First-principles data

Compound	Symmetry	Case	Theory	Remark	Result
4-layer stack of BN in Ab Ba Ab Ba stacking	-	anion positions in capital letters, lowest atomic plane first	HSE06-D3(BJ) on r2SCAN+rVV10 geometries	not checked against measurements	electrostatic potential step (vacuum above minus below) 0.0 mV; out-of-plane 2D polarization (positive upward) 0.000 pC/m
amorphous SiO2 with 4.1 OH per 100 Å² of surface	-	pentakis(dimethylamido)tantalum adsorbed on a full inhibitor layer of bis(dimethylamino)dimethylsilane (bound by SiMe2(NMe2)2 + H* → SiC4H12N* + C2H7N; 2.1 per nm²), 1.45 nm² supercell	transition-state theory on optB88-vdW//r2SCAN+rVV10	not checked against measurements; one patch of a glass that a learned potential made; the slab has a lower form; with estimated vibrations	Arrhenius activation energy of molecular desorption (250 °C) 1.03 eV; log10 of the rate constant of molecular desorption in s⁻¹ (150 °C) 7.3; log10 of the rate constant of molecular desorption in s⁻¹ (250 °C) 9.7; log10 of the rate constant of molecular desorption in s⁻¹ (350 °C) 11.3
HfAu	P4/nmm	cell and coordinates from the r²SCAN meta-GGA	LAK + Boltzmann transport with a constant mean free path	the same calculation in r2SCAN missed its lab check; a component's sign depends on the scattering that is assumed	ordinary weak-field Hall coefficient at 295 K (negative if electron-like) (field along a) 1.09 ×10⁻¹⁰ m³/C; ordinary weak-field Hall coefficient at 295 K (negative if electron-like) (field along c) 1.52 ×10⁻¹⁰ m³/C; ordinary weak-field Hall coefficient at 295 K (negative if electron-like) (averaged over directions) 1.23 ×10⁻¹⁰ m³/C
CH3 on Al-terminated RuAl(100)	-	-	r2SCAN+rVV10//rev-vdW-DF2	the same calculation in rev-vdW-DF2 missed its lab check on binding energies	harmonic free energy of adsorption at 10 Pa (200 °C) -0.96 eV; harmonic free energy of adsorption at 10 Pa (300 °C) -0.74 eV; harmonic free energy of adsorption at 10 Pa (400 °C) -0.52 eV
zinc- and tantalum-codoped wurtzite GaN, with 8.33% and 4.17% of cation sites occupied, respectively	-	σ = 0, monodomain, single SQS configuration, Ga42Zn4Ta2N48	LDA	the same calculation in r2SCAN+rVV10 missed its lab check	piezoelectric constant d33 3.3 pm/V; piezoelectric constant d31 -1.7 pm/V; piezoelectric constant d15 -3.4 pm/V; piezoelectric constant d33,f of a clamped film (along c) 2.39 pm/V
the gas-phase insertion InF3 + SiCl2 → In(SiCl2F)F2	-	-	PW6B95-D3(BJ)//ωB97X-D3(BJ)	-	reaction enthalpy at 298 K -279.0 kJ/mol
the gas-phase dissociative electron attachment e⁻ + iPrOH → OiPr⁻ + H	-	parent molecule: isopropanol	B2GP-PLYP-D3(BJ)//ωB97X-D3(BJ)	not checked against measurements	thermochemical threshold energy at 0 K 2.62 eV
CaF2	Fm-3m	fluorite-type structure, in tension along [110], other stresses relaxed	PBEsol	past the first instability in r2SCAN	true tensile stress (at 12.5% tensile strain) 9.07 GPa; true tensile stress (at 15% tensile strain) 10.0 GPa; true tensile stress (at 17.5% tensile strain) 10.8 GPa; true tensile stress (at 20% tensile strain) 11.2 GPa; true tensile stress (at 22.5% tensile strain) 11.5 GPa; true tensile stress (at 25% tensile strain) 11.6 GPa
diamond cubic Si	Fd-3m	interstitial Re, net spin 0 μB at charge +1 and 1 μB at charge 0	HISS	such values missed their lab check	relaxation energy (charge +1, from the geometry of charge 0) 0.02 eV; Huang Rhys factor (charge +1, from the geometry of charge 0) 0.69; effective phonon energy (charge +1, along the +1/0 configuration coordinate) 32 meV; relaxation energy (charge 0, from the geometry of charge +1) 0.02 eV; Huang Rhys factor (charge 0, from the geometry of charge +1) 0.67; effective phonon energy (charge 0, along the +1/0 configuration coordinate) 32 meV
amorphous In-Ga mixed oxide with a molar In-to-Ga ratio of 3:1	-	Ga atom (with a share of the trapped electrons; neighbours O at 1.83, 1.91 and 1.93 Å; nearest metal In at 2.75 Å; 2.83 Å from the defect) at interstitial H (charge -1; as a hydroxyl; nearest metals In at 2.6 Å, Ga at 2.8 Å, Ga at 2.8 Å, In at 2.9 Å and Ga at 3.0 Å)	LAK ΔSCF on r2SCAN geometries	not checked against measurements; a learned potential made the glass; it may ionize in a larger cell; metals trap two of the electrons, and in HSE06 such forms are almost never as stable as charge +1; without the cell's charged background, about 0.2 eV higher per unit of positive charge	core-level Ga 2p binding-energy shift (relative to its element's mean in the defect-free film) -0.70 eV
reduced-density amorphous InGaZnO4 (ρ = 5.53 g cm⁻³)	-	Zn atom (bonded to 4 O; 2.43 Å from the defect) at interstitial H (charge -1; as a hydroxyl; nearest metals Zn at 2.4 Å, In at 2.5 Å, In at 2.5 Å, In at 2.6 Å and Ga at 2.9 Å)	HSE06 on r2SCAN geometries	such values missed their lab check; a learned potential made the glass; it may ionize in a larger cell; metals trap two of the electrons, and in HSE06 such forms are almost never as stable as charge +1	quadrupole coupling C_Q of ⁶⁷Zn -26.1 MHz
aqueous half-reaction [MoO2Cl2(H2O)2] + H⁺ + e⁻ ⇌ [MoOCl2(OH)(H2O)2]	-	-	PBE0-D3(BJ)/SMD//B3LYP-D4 with 12 explicit outer waters	the method's mean absolute error on like measurements is 0.19 V	standard reduction potential vs SHE 0.63 V
the reaction Ti(N(CH3)2)2Cl2* → Ti(N(CH3)2)Cl2* + N(CH3)2* on Al-terminated Al3Ti(110)	-	-	harmonic transition-state theory on rev-vdW-DF2	this method missed its lab check on barriers	log10 of the forward rate constant in s⁻¹ (200 °C) 6.9; log10 of the forward rate constant in s⁻¹ (300 °C) 8.1; log10 of the forward rate constant in s⁻¹ (400 °C) 8.9; log10 of the backward rate constant in s⁻¹ (300 °C, per site at unit coverages) 5.0; log10 of the reaction probability per collision from the gas (300 °C) 0.0
Si(001)-(2×1):H surface with SB steps of the rebonded type, bare only at the reaction site	-	reaction SiH4(g) → SiH3* + H* (dissociative adsorption) at two neighbouring rebonded atoms at a step's foot (bare Ge and bare Ge), 4.73 nm² surface cell	transition-state theory on rev-vdW-DF2//r2SCAN+rVV10	r2SCAN+rVV10 missed its lab check on barriers	log10 of the rate of crossing the barrier in s⁻¹ (from the gas at 1 Torr, per free site, 600 °C) 4.7; log10 of the rate of crossing the barrier in s⁻¹ (from the gas at 1 Torr, per free site, 800 °C) 4.5; log10 of the rate of crossing the barrier in s⁻¹ (from the gas at 1 Torr, per free site, 1000 °C) 4.4; log10 of the rate constant of crossing the barrier in s⁻¹ (from the adsorbed state, 400 °C) 10.9; log10 of the rate constant of crossing the barrier in s⁻¹ (from the adsorbed state, 600 °C) 11.1; log10 of the rate constant of crossing the barrier in s⁻¹ (from the adsorbed state, 800 °C) 11.3
individual W atom on a substrate-free, vacancy-free h-BN single layer	-	-	RPBE on r2SCAN+rVV10 geometries	not checked against measurements; assumes that the spin changes freely	barrier to pass through the sheet from where it lands 3.78 eV
YAG (Y3Al5O12)	Ia-3d	point defect B(O)	HSE06	an unsure finite-size correction; the host's gap may be too narrow	transition level above valence band (+5/+3) 2.92 eV; transition level below conduction band (+5/+3) 3.38 eV
ligand-exchange reaction Ir(acac)(CO)2 + SiH2Cl2 → IrH(CO)2 + SiHCl2OC(CH3)(CHC(CH3)(O)) in the gas phase	-	acac: acetylacetonate	PBE0-D3(BJ)//ωB97X-D3(BJ)	not checked against measurements; the saddle lies below the separated products	activation enthalpy at 298 K (from separated reactants, singlet path) 84.1 kJ/mol
a shorted capacitor of tetragonal (P4mm) PbTiO3 (001) between Rh-ended RhAl(001) electrodes	-	16 cation planes thick, ending in TiO2 below and PbO above, CsCl-type RhAl strained to fit the film, abrupt single-domain model, polarized toward the top interface, at the interface that the polarization points toward	r2SCAN+rVV10	not checked against measurements; the electrode is strained by up to 7.8%	areal density of contacts from the film's Pb to the electrode's Rh 6.6 per nm²; shortest length of contacts from the film's Pb to the electrode's Rh 2.64 Å; mean length of contacts from the film's Pb to the electrode's Rh 2.64 Å
two-atom system of uncharged Nb and Tc in free space	-	lowest state found, referenced to the free atoms	scalar-relativistic MP2	not checked against measurements	interaction energy (1 Å apart) 174.8 eV
gas-phase reaction SiH3Et → SiH2 + C2H6	-	-	r2SCAN-D4//PBE0-D3(BJ)	-	reaction enthalpy at 298 K 237.8 kJ/mol
amorphous Ga-Zn mixed oxide with a molar Ga-to-Zn ratio of 1:5	-	Zn atom (bonded to 4 O; 3.47 Å from the defect) (the higher in coupling of 2 such) at an O vacancy (charge +2; the missing O was bonded to 4 Zn; nearest metals Zn at 2.1 Å, Zn at 2.3 Å, Zn at 2.3 Å, Zn at 2.4 Å and Zn at 2.9 Å)	r2SCAN	such values missed their lab check; a learned potential made the glass	quadrupole coupling C_Q of ⁶⁷Zn 20.3 MHz; field-gradient asymmetry η 0.65
periclase (MgO)	-	point defect C(O), charge +2, spin 1, about C2v symmetry, nucleus: O with 6 Mg at 2.09 to 2.16 Å, 2.78 Å from the atom with the most spin, mean of 4 alike	HSE06	this charge is never the stable one	isotropic ¹⁷O hyperfine coupling a -2.66 MHz; axial ¹⁷O hyperfine coupling b (A∥ = a + 2b) -2.36 MHz; net spin on the atom (in its Voronoi cell) 0.026 electrons; net s spin on the atom (in its PAW sphere) 0.001 electrons; net p spin on the atom (in its PAW sphere) 0.020 electrons
4H-SiC	P6_3mc	point defect Zn(Si), 4H polytype, charge +1, spin 3/2, on the hexagonal site of Si, about C3v symmetry, nucleus: Si with 4 C at 1.87 to 1.88 Å, 1.87 Å from the atom with the most spin, mean of 3 alike	HSE06	the isotropic part lacks core polarization	principal ²⁹Si hyperfine value (smallest in size) 6.04 MHz; principal ²⁹Si hyperfine value (middle in size) 7.22 MHz; principal ²⁹Si hyperfine value (largest in size) 7.47 MHz
2H-MoS2	P63/mmc	N on S's site next to a vacancy of S, 2H polytype, at the measured lattice, charge +1, C3v symmetry	RPBE	the structure may be metastable in r2SCAN	mean distance from N to 3 Mo neighbours (for the defect's N) 1.940 Å